DFT results

optB88-vdW//rev-vdW-DF2 predicts that Si₃H₈* dissociation to SiH₃SiHSiH₃* + H* over I-precovered (5.9 nm⁻²), Si-terminated C54-TiSi₂(111) (1.36 nm² cell) (remark: the same calculation in rev-vdW-DF2 missed its lab check on clean surfaces' barriers; the surface itself rearranges; the layer rearranges into a higher form than its reference, and a lower one may exist; the layer has a lower arrangement that the search missed) has an ETS − E(separately adsorbed products) of 0.98 eV.
optB88-vdW//rev-vdW-DF2 predicts that dissociation of adsorbed SiH₂Cl₂ into SiH₂Cl* and Cl* on the Ni/Si-terminated (111) surface of NiSi at an EtCp precoverage of 1.9 nm⁻² (1.54 nm² cell) (remark: the same calculation in rev-vdW-DF2 missed its lab check on clean surfaces' barriers; only an estimate, as no saddle converged) has an ETS − E(separately adsorbed products) of 1.63 eV.